* tetragonal Pt4Pd4Ga (#139), same cell size and shape as Pt4Ni4Ga: MACE-MPA-0 (machine-learned potential) isotropic shear modulus μ (Hill approximation) 104.9 GPa, modulus of elasticity (Hill average) 289.6 GPa, elastic constant C11 589.6 GPa, elastic constant C12 269.3 GPa, elastic constant C13 362.3 GPa, elastic constant C33 478.1 GPa
* tetragonal Ba2FeNbO6 (#123), starting from the P4/mmm structure: MACE-MPA-0 (machine-learned potential) bulk modulus K 138 GPa
* cubic BaMoSe3 (#221): HSE06 calculated band-gap energy 0.0 eV
* tetragonal LaPb2TaO6 (#87): PBEsol (remark: without LO-TO splitting) highest-frequency Γ mode without LO–TO splitting 778 cm^-1
* Mg6LaSc (P4/mmm): r2SCAN a-axis length 5.147 angstrom, unit cell dimension c 7.378 angstrom, density ρ 2.801 g/cm^3, mean nearest-neighbour (NN) spacing 3.128 angstrom
* YAlB2O6 (R-3): r2SCAN elastic constant C33 229.3 GPa, elastic constant C44 74.67 GPa, ν_VRH 0.293, polycrystalline longitudinal sound velocity 8.681 km/s, transverse sound velocity v_t of the polycrystalline aggregate 4.697 km/s, Debye characteristic temperature from elastic data 730.9 K
* rock salt ScP: BLYP calculated band-gap energy 0.0 eV [measured: band gap 1.1 eV]
* MgMoF6 (P-31c), +1.6% biaxial strain in the (0001) plane, other dimensions held: HSE06 magnetic moment per atom 0.2 μ_B/atom
* trigonal In6N4PAs (#156), +2% biaxial (0001) strain at constant perpendicular cell length: mBEEF direction-averaged in-plane stress σ_ip (positive for tension) 3.833 GPa
* trigonal InGaTe2 (#156): r²SCAN+D3(BJ) (remark: doubtful) conduction-band effective mass 0.10 m_0
* β-MoB, (100) in-plane biaxial strain of +0.5%: r2SCAN density of electronic states g(E) within roughly 0.2 eV on either side of the Fermi level 0.432 states/eV per atom, average v_F 5.932 10⁵ m/s, E_strained − E_unstrained 1.016 meV atom⁻¹, direction-averaged in-plane stress σ_ip (positive for tension) 3.114 GPa
* trigonal RbHgTlCl6 (#149): BLYP (remark: without LO-TO splitting) highest-frequency Γ mode without LO–TO splitting 209 cm^-1
* beta-Al2TiO5: SCAN+rVV10 hole conductivity effective mass (directional harmonic mean) 1.046 m_0
* rhombohedral Pb2Zn3S5 (#160), pressure: 3 GPa: LDA hole conductivity effective mass (directional harmonic mean) 0.571 m_0
* tetragonal PdAuSn4 (#123): HSE06 density of electronic states g(E) within roughly 0.2 eV on either side of the Fermi level 0.309 states/eV per atom
* tetragonal Pd4Cd3Al (#139): PBEsol E_f -0.5 eV per atom
* Dy2BiO2 (I4/mmm): PBEsol density of electronic states g(E) within roughly 0.2 eV on either side of the Fermi level 2.907 states/eV per atom, spin polarization near the Fermi level -95.92 %, maximum local spin moment 4.738 μB
* monoclinic NaSnCl3 (#6): PBEsol (remark: doubtful) hole conductivity effective mass (directional harmonic mean) 1.446 m_0
* hexagonal Hf3ZrC2S2 (#187), P-6m2 chemical order, 20% hetero-pairs: r2SCAN density of electronic states g(E) within roughly 0.4 eV on either side of the Fermi level 0.201 states/eV per atom, ΔE relative to the P3m1 configuration -0.048 meV atom⁻¹
* hexagonal Mg3La3IrPd2 (#189): r²SCAN+rVV10 density of electronic states g(E) within roughly 0.2 eV on either side of the Fermi level 0.652 states/eV per atom
* rhombohedral MgLa2MnO6 (#148): PBEsol maximum local spin moment 2.644 μB, magnetocrystalline anisotropy energy E_MCA (positive favors an easy axis) 0.006 meV atom⁻¹, K_MCA (> 0 for an easy axis) 0.087 MJ/m³, M_orb for the most magnetic atomic species -0.021 μB
* monoclinic Au6In2Ge (#12): r2SCAN E_f -0.1 eV per atom
* tetragonal WIn2OF5 (#107), pressure: 12 GPa: r²SCAN+rVV10 density of electronic states g(E) within roughly 0.2 eV on either side of the Fermi level 0.566 states/eV per atom
* SrCaMgAl7 (P-4m2): PBEsol volume 22 A^3/atom
* rhombohedral Ga4Al3As7 (#146), pressure: 4 GPa: LAK (remark: doubtful: the result may owe much to the strain of another method's geometry) conduction-band effective mass 0.38 m_0
* trigonal HfNbPtS6 (#156), (0001) in-plane biaxial strain of -3%: PBEsol+DMFT largest persistent d-electron local moment in the paramagnet 0.174 μB, max. instantaneous d moment 1.677 μB, quasi-particle mass in units of the bare band mass 1.125
* Ga2Al2B3Sb7 (R3m): MACE-MPA-0 (machine-learned potential) lowest Γ-point phonon frequency excluding acoustic modes (imaginary reported as negative) 26.74 cm^-1
* orthorhombic CoAuCu4 (#47): PBEsol density ρ 11.57 g/cm^3, mean nearest-neighbour (NN) spacing 2.505 angstrom, a-axis length 2.625 angstrom, cell length b 3.483 angstrom, unit cell dimension c 8.006 angstrom, Co-site bond length averaged over the 12 nearest neighbours 2.523 angstrom
* NbSTe (Cm): HSE06 calculated band-gap energy 0.0 eV
* monoclinic WRe2S2Se4 (#8): r²SCAN+D3(BJ) Re-site bond length averaged over the 6 nearest neighbours 2.473 angstrom
* monoclinic SbSeCl (#11): rVV10 volume 29 A^3/atom
* alpha-Fe2O3 (#167), applied [11-20]–[0001] shear of +2.25%: PBEsol+DMFT largest persistent d-electron local moment in the paramagnet 4.714 μB, max. instantaneous d moment 4.740 μB